First-principles data

| formula | symmetry | method | result |
|---|---|---|---|
| rhombohedral CeAg8Se6 | R-3 | r2SCAN | density of states effective mass for electrons 29 m_0; effective density of states at the conduction band edge at 300 K 3.9e+21 cm⁻³; CB1–CB2 separation 0.11 eV; effective hole mass 2.0 m_0; valence-band density-of-states effective mass 4.8 m_0; NV (300 K) 2.7e+20 cm⁻³ |
| DyCu3S3 | R-3 | r2SCAN | density of states effective mass for electrons 2.0 m_0; effective density of states at the conduction band edge at 300 K 6.9e+19 cm⁻³; CB1–CB2 separation 0.27 eV; effective hole mass 0.66 m_0; valence-band density-of-states effective mass 1.2 m_0; NV (300 K) 3.4e+19 cm⁻³ |
| tetragonal TlAg2AlSe4 | I-4 | r2SCAN+rVV10 | density of states effective mass for electrons 0.085 m_0; effective density of states at the conduction band edge at 300 K 6.2e+17 cm⁻³; CB1–CB2 separation 2.52 eV; effective hole mass 1.1 m_0; valence-band density-of-states effective mass 2.9 m_0; NV (300 K) 1.2e+20 cm⁻³ |
| monoclinic Ca2CeHfP4 | P2/m | r2SCAN | density of states effective mass for electrons 0.55 m_0; effective density of states at the conduction band edge at 300 K 1e+19 cm⁻³; CB1–CB2 separation 0.01 eV; effective hole mass 0.69 m_0; valence-band density-of-states effective mass 0.90 m_0; NV (300 K) 2.2e+19 cm⁻³ |
| NaLiMnCl4 | Imma | r2SCAN+U | density of states effective mass for electrons 4.8 m_0; effective density of states at the conduction band edge at 300 K 2.6e+20 cm⁻³; energy of the next same-spin conduction band above the lowest conduction band 0.28 eV; effective hole mass 18 m_0; valence-band density-of-states effective mass 16 m_0; NV (300 K) 1.6e+21 cm⁻³ |
| FrKS | P4/nmm | r2SCAN+rVV10 | density of states effective mass for electrons 0.27 m_0; effective density of states at the conduction band edge at 300 K 3.6e+18 cm⁻³; CB1–CB2 separation 0.49 eV; effective hole mass 2.3 m_0; valence-band density-of-states effective mass 4.2 m_0; NV (300 K) 2.2e+20 cm⁻³ |
| Li2LaPrO2Se2 | P4mm | r2SCAN | density of states effective mass for electrons 0.63 m_0; effective density of states at the conduction band edge at 300 K 1.2e+19 cm⁻³; CB1–CB2 separation 0.44 eV; effective hole mass 0.89 m_0; valence-band density-of-states effective mass 2.7 m_0; NV (300 K) 1.1e+20 cm⁻³ |
| cubic Fr3RhF6 | Fm-3m | r2SCAN | density of states effective mass for electrons 11 m_0; effective density of states at the conduction band edge at 300 K 8.5e+20 cm⁻³; CB1–CB2 separation 0.00 eV; splitting of the top two valence bands 0.00 eV |
| rhombohedral K3Bi3US8 | R-3m | r2SCAN+rVV10 | density of states effective mass for electrons 4.8 m_0; effective density of states at the conduction band edge at 300 K 2.6e+20 cm⁻³; energy of the next same-spin conduction band above the lowest conduction band 0.00 eV; effective hole mass 21 m_0; valence-band density-of-states effective mass 11 m_0; NV (300 K) 8.9e+20 cm⁻³ |
| monoclinic BaGaF5 | C2/c | r2SCAN | density of states effective mass for electrons 0.58 m_0; effective density of states at the conduction band edge at 300 K 1.1e+19 cm⁻³; CB1–CB2 separation 1.96 eV; effective hole mass 7.4 m_0; valence-band density-of-states effective mass 7.5 m_0; NV (300 K) 5.1e+20 cm⁻³ |
| LuScN2 | R-3m | r2SCAN | density of states effective mass for electrons 0.61 m_0; effective density of states at the conduction band edge at 300 K 1.2e+19 cm⁻³; CB1–CB2 separation 4.57 eV; effective hole mass 0.47 m_0; valence-band density-of-states effective mass 0.70 m_0; NV (300 K) 1.5e+19 cm⁻³ |
| monoclinic Ba2PdCl6 | P2_1/c | r2SCAN+rVV10 | density of states effective mass for electrons 19 m_0; effective density of states at the conduction band edge at 300 K 2.1e+21 cm⁻³; CB1–CB2 separation 0.00 eV; effective hole mass 4.5 m_0; valence-band density-of-states effective mass 7.5 m_0; NV (300 K) 5.2e+20 cm⁻³ |
| monoclinic Cs5H3At2 | C2/m | r2SCAN+rVV10 | density of states effective mass for electrons 0.78 m_0; effective density of states at the conduction band edge at 300 K 1.7e+19 cm⁻³; CB1–CB2 separation 0.28 eV; effective hole mass 5.6 m_0; valence-band density-of-states effective mass 6.0 m_0; NV (300 K) 3.7e+20 cm⁻³ |
| orthorhombic Be2AmSi2O7 | Pmn2_1 | r2SCAN | density of states effective mass for electrons 0.27 m_0; effective density of states at the conduction band edge at 300 K 3.5e+18 cm⁻³; energy of the next same-spin conduction band above the lowest conduction band 1.19 eV; spin splitting between the conduction band edges 0.50 eV; valence-band density-of-states effective mass 43 m_0; NV (300 K) 7e+21 cm⁻³ |
| monoclinic BiGaRh2S6 | P2_1/m | r2SCAN | density of states effective mass for electrons 2.5 m_0; effective density of states at the conduction band edge at 300 K 1e+20 cm⁻³; CB1–CB2 separation 0.06 eV; effective hole mass 1.3 m_0; valence-band density-of-states effective mass 1.5 m_0; NV (300 K) 4.7e+19 cm⁻³ |
| rhombohedral K6OBr4 | R-3c | r2SCAN+rVV10 | density of states effective mass for electrons 0.41 m_0; effective density of states at the conduction band edge at 300 K 6.5e+18 cm⁻³; CB1–CB2 separation 1.49 eV; effective hole mass 18 m_0; valence-band density-of-states effective mass 15 m_0; NV (300 K) 1.5e+21 cm⁻³ |